formula & space group & functional & theoretical smallest direct gap [eV] \\
\hline
Cu2CdSiSe2Te2 & Fmm2 & r2SCAN meta-GGA & 0.556 \\